## RaMgPH (P3m1)
hybrid DFT (HSE06) results
density: 5.176 g/cm³
mean distance to the nearest neighbour: 2.267 Å
lattice constant a: 4.461 Å
lattice constant c: 5.255 Å
mean distance from the P site to its 3 nearest neighbours: 2.606 Å

## orthorhombic KLiI2 (Cmcm)
DFT (r2SCAN) results
density: 3.293 g/cm³
mean distance to the nearest neighbour: 2.958 Å
lattice constant a: 4.637 Å
lattice constant b: 15.67 Å
lattice constant c: 8.327 Å
mean distance from K to its 6 nearest neighbours: 3.590 Å

## monoclinic LiSe8 (C2)
DFT (r2SCAN) results
density: 4.154 g/cm³
mean distance to the nearest neighbour: 2.313 Å
lattice constant a: 12.18 Å
lattice constant b: 7.986 Å
lattice constant c: 5.510 Å
β of the conventional cell: 107.7 °

## orthorhombic BaPtAlSn2 (Imm2)
DFT (r2SCAN) results
density: 7.813 g/cm³
mean distance to the nearest neighbour: 2.779 Å
lattice constant a: 4.608 Å
lattice constant b: 4.838 Å
lattice constant c: 11.38 Å
mean distance from the Al site to its 2 nearest neighbours: 2.530 Å

## In4NSb3 (Cm)
DFT (r2SCAN) results
density: 5.955 g/cm³
mean distance to the nearest neighbour: 2.499 Å
lattice constant a: 14.43 Å
lattice constant b: 4.330 Å
lattice constant c: 7.615 Å
β of the conventional cell: 100.6 °

## delafossite YCuO2 (R-3m)
hybrid DFT (HSE06) results
density: 4.995 g/cm³
mean distance to the nearest neighbour: 1.935 Å
mean distance from Y to its 6 nearest neighbours: 2.280 Å

## Mg2CuIn (Cmmm)
DFT (r2SCAN) results
density: 4.978 g/cm³
mean distance to the nearest neighbour: 2.925 Å
lattice constant a: 6.109 Å
lattice constant b: 7.390 Å
lattice constant c: 3.354 Å
mean distance from the Cu site to its 14 nearest neighbours: 3.115 Å

## antiperovskite Cr3GaN (Pm-3m)
DFT (r2SCAN) results
density: 7.237 g/cm³
mean distance to the nearest neighbour: 2.059 Å
lattice constant a: 3.803 Å
mean distance from the Cr site to its 2 nearest neighbours: 1.902 Å
measured: a = 3.879 Å (cubic antiperovskite)

## cubic ScPtAs (F-43m)
DFT (r2SCAN) results
density: 9.049 g/cm³
mean distance to the nearest neighbour: 2.658 Å
lattice constant a: 6.137 Å
mean distance from the Pt site to its 8 nearest neighbours: 2.658 Å

## YZrNi4Al2 (P-6m2)
DFT (r2SCAN) results
density: 6.319 g/cm³
mean distance to the nearest neighbour: 2.519 Å
lattice constant a: 4.096 Å
lattice constant c: 8.478 Å
mean distance from the Y site to its 8 nearest neighbours: 2.877 Å

## orthorhombic CsKAuAs (Ama2)
hybrid DFT (HSE06) results
density: 5.354 g/cm³
mean distance to the nearest neighbour: 3.025 Å
lattice constant a: 6.674 Å
lattice constant b: 7.772 Å
lattice constant c: 10.62 Å
mean distance from the Cs site to its 15 nearest neighbours: 3.914 Å

## Cs2Ca2AsP (P4mm)
DFT (r2SCAN) results
density: 3.461 g/cm³
mean distance to the nearest neighbour: 3.189 Å
lattice constant a: 5.137 Å
lattice constant c: 8.214 Å
mean distance from the P site to its 4 nearest neighbours: 2.912 Å

## tetragonal Zr4IrGa (I422)
DFT (r2SCAN) results
density: 8.652 g/cm³
mean distance to the nearest neighbour: 2.800 Å
lattice constant a: 6.667 Å
lattice constant c: 5.414 Å
mean distance from the Ir site to its 10 nearest neighbours: 2.819 Å

## cubic Mg5Cd3C4 (P-43m)
DFT (r2SCAN) results
density: 4.893 g/cm³
mean distance to the nearest neighbour: 2.374 Å
lattice constant a: 5.561 Å
mean distance from Mg to its 4 nearest neighbours: 2.388 Å
mean distance from Cd to its 4 nearest neighbours: 2.445 Å

## monoclinic Tl2In3P3S3 (Pm)
DFT (r2SCAN) results
density: 5.182 g/cm³
mean distance to the nearest neighbour: 2.504 Å
lattice constant a: 5.885 Å
lattice constant b: 4.141 Å
lattice constant c: 12.39 Å
β of the conventional cell: 90.33 °

## HgZn2Sn2Te5 (Imm2)
DFT (r2SCAN) results
density: 7.188 g/cm³
mean distance to the nearest neighbour: 2.935 Å
lattice constant a: 4.237 Å
lattice constant b: 6.123 Å
lattice constant c: 21.49 Å
mean distance from the Zn site to its 6 nearest neighbours: 2.941 Å

## tetragonal TiWN2 (I41/amd)
DFT (r2SCAN) results
density: 11.02 g/cm³
mean distance to the nearest neighbour: 2.119 Å
lattice constant a: 4.281 Å
lattice constant c: 8.541 Å
mean distance from the W site to its 6 nearest neighbours: 2.146 Å

## rhombohedral Ta3Mn2 (R-3m)
DFT (r2SCAN) results
density: 14.41 g/cm³
mean distance to the nearest neighbour: 2.598 Å
lattice constant a: 4.362 Å
lattice constant c: 13.70 Å
mean distance from the Mn site to its 8 nearest neighbours: 2.659 Å

## rhombohedral AuAlSe2 (R-3m)
DFT (r2SCAN) results
density: 6.921 g/cm³
mean distance to the nearest neighbour: 2.448 Å
lattice constant a: 3.752 Å
lattice constant c: 22.54 Å
mean distance from the Se site to its 4 nearest neighbours: 2.515 Å

## monoclinic lead metaniobate (C2/m)
DFT (r2SCAN) results
density: 6.071 g/cm³
mean distance to the nearest neighbour: 1.942 Å
lattice constant a: 10.01 Å
lattice constant b: 3.859 Å
lattice constant c: 7.572 Å
β of the conventional cell: 113.8 °
measured: PbNb2O6 (phase not stated): density = 6.6 g/cm³ (298 K)

## trigonal Zr4Si2CN (P-3m1)
DFT-PBEsol results
density: 6.008 g/cm³
mean distance to the nearest neighbour: 2.406 Å
lattice constant a: 3.253 Å
lattice constant c: 13.48 Å
mean distance from the Zr site to its 3 nearest neighbours: 2.270 Å

## Ba4ZnIn (P4/mmm)
DFT (r2SCAN) results
density: 4.371 g/cm³
mean distance to the nearest neighbour: 3.572 Å
lattice constant a: 4.227 Å
lattice constant c: 15.51 Å
mean distance from the Ba site to its first shell of neighbours: 4.044 Å

## monoclinic Mg2La2CuAgP4 (Cm)
hybrid DFT (HSE06) results
density: 4.830 g/cm³
mean distance to the nearest neighbour: 2.612 Å
lattice constant a: 15.69 Å
lattice constant b: 4.216 Å
lattice constant c: 7.302 Å
β of the conventional cell: 117.7 °

## cubic Ti4Si3C (Pm-3m)
DFT (r2SCAN) results
density: 4.008 g/cm³
mean distance to the nearest neighbour: 2.461 Å
lattice constant a: 4.922 Å
mean distance from C to its 6 nearest neighbours: 2.461 Å
mean distance from Si to its 6 nearest neighbours: 2.461 Å